crystal & symmetry & system & functional & remark & result \\
\hline
trigonal GeZr2S3Se3 & P3m1 & +1.5% equibiaxial strain in (10-10) & rVV10 & - & energy relative to the unstrained cell 2.255 meV/atom; mean in-plane stress, positive in tension 1.004 GPa \\
rhombohedral Zn3S2Se & R3m & +3% equibiaxial strain in (0001) & DFT (r2SCAN) & - & energy relative to the unstrained cell 16.15 meV/atom; mean in-plane stress, positive in tension 4.109 GPa \\
SnGe12Si3 & P3m1 & +1.5% biaxial strain in the (0001) plane & DFT-LDA & - & energy relative to the unstrained cell 5.366 meV/atom; mean in-plane stress, positive in tension 2.533 GPa \\
trigonal CaSn2 & P-3m1 & +3% [11-20] uniaxial strain & DFT (r2SCAN) & - & energy relative to the unstrained cell 3.435 meV/atom; uniaxial stress, positive in tension 1.322 GPa \\
cubic Zn2Si & Fm-3m & -2% equibiaxial strain in (001) & PET-MAD-S 1.6 (machine-learned potential) & - & energy relative to the unstrained cell 3.660 meV/atom; mean in-plane stress, positive in tension -1.798 GPa \\
trigonal AlPbO3 & P-31m & -1% [11-20] uniaxial strain & PET-OMat-S (machine-learned potential) & - & energy relative to the unstrained cell 0.779 meV/atom; uniaxial stress, positive in tension -1.582 GPa \\
orthorhombic Sr2CuO3 & Immm & -1.2% equibiaxial strain in (001) & SevenNet-0 (machine-learned potential) & - & energy relative to the unstrained cell 2.201 meV/atom; mean in-plane stress, positive in tension -2.012 GPa \\
tetragonal InAlP2 & I-42d & +1.5% equibiaxial strain in (001) & DFT (PBEsol) & - & energy relative to the unstrained cell 3.117 meV/atom; mean in-plane stress, positive in tension 1.525 GPa \\
tetragonal KAgC2 & P4/mmm & -2.25% biaxial (110) strain at constant perpendicular cell length & DFT (r2SCAN) & - & energy relative to the unstrained cell 13.97 meV/atom; mean in-plane stress, positive in tension -4.449 GPa \\
tetragonal MgZn4Se5 & I-4m2 & -1.5% equibiaxial strain in (001) & DFT (PBEsol) & - & energy relative to the unstrained cell 2.390 meV/atom; mean in-plane stress, positive in tension -1.124 GPa \\
Ga2NAs & P3m1 & +0.5% biaxial strain in the (0001) plane & PET-MAD-S 1.6 (machine-learned potential) & - & energy relative to the unstrained cell 0.494 meV/atom; mean in-plane stress, positive in tension 0.939 GPa \\
monoclinic InSe & - & +2.25% shear deformation between [010] and [100] & optB88-vdW & - & energy relative to the unstrained cell 0.912 meV/atom; shear stress 0.466 GPa \\
tetragonal GeSi7 & P-4m2 & -4.5% [001] uniaxial strain & PET-OMAD-S (machine-learned potential) & - & energy relative to the unstrained cell 11.00 meV/atom; uniaxial stress, positive in tension -3.583 GPa \\
orthorhombic BaSrCdAs2 & Cmc2_1 & -3% biaxial (001) strain at constant perpendicular cell length & PET-OMat-S (machine-learned potential) & - & energy relative to the unstrained cell 19.33 meV/atom; mean in-plane stress, positive in tension -3.554 GPa \\
rhombohedral RbCeS2 & R-3m & +2.4% [1-100] uniaxial strain, lateral dimensions fixed & MACE-MPA-0 (machine-learned potential) & - & energy relative to the unstrained cell 3.352 meV/atom; uniaxial stress, positive in tension 1.469 GPa \\
hexagonal La2O3 & - & +1.5% [11-20] uniaxial strain & optB88-vdW & - & energy relative to the unstrained cell 1.092 meV/atom; uniaxial stress, positive in tension 1.395 GPa \\
tetragonal Mn2PtGe & P4/mmm & -1.2% [100] uniaxial strain & SevenNet-0 (machine-learned potential) & - & energy relative to the unstrained cell 0.458 meV/atom; uniaxial stress, positive in tension -0.824 GPa \\
rhombohedral Ag2InSnSb2 & R3m & -1.5% [0001] uniaxial strain & PET-OMat-S (machine-learned potential) & - & energy relative to the unstrained cell 0.482 meV/atom; uniaxial stress, positive in tension -0.353 GPa \\
tetragonal AgCd2GaTe4 & I-42m & +0.5% equibiaxial strain in (001) & DFT (r2SCAN) & - & energy relative to the unstrained cell 0.218 meV/atom; mean in-plane stress, positive in tension 0.209 GPa \\
Cd2Hg3STe4 & Cm & -2.4% uniaxial strain along [010] & N12 & - & energy relative to the unstrained cell 2.693 meV/atom; uniaxial stress, positive in tension -1.031 GPa \\
hexagonal BaNiO3 & P6_3mc & -1.5% [11-20] uniaxial strain & optB88-vdW & doubtful & energy relative to the unstrained cell 1.533 meV/atom; uniaxial stress, positive in tension -2.450 GPa \\
pseudowollastonite-type SrSiO3 & - & +1.2% equibiaxial strain in (001) & DFT (r2SCAN) & - & energy relative to the unstrained cell 1.428 meV/atom; mean in-plane stress, positive in tension 1.263 GPa \\
monoclinic BaZrAsPO8 & Cm & -2.4% equibiaxial strain in (001) & PET-OMAD-S+D3(BJ) (machine-learned potential) & - & energy relative to the unstrained cell 6.356 meV/atom; mean in-plane stress, positive in tension -2.866 GPa \\
NaCl-type SnSe & - & -4.5% [111] uniaxial strain, lateral dimensions fixed & optPBE-vdW & - & energy relative to the unstrained cell 13.31 meV/atom; uniaxial stress, positive in tension -3.373 GPa \\